First-principles data

With PET-MAD-S 1.6 (machine-learned potential), we obtain for Cs2SI2Cl2Br2 (No. 69) a formation energy of -1.1 eV/atom.
Calculations on InAl2CNO (No. 166) with HISS yield a volume of 11 Å³/atom.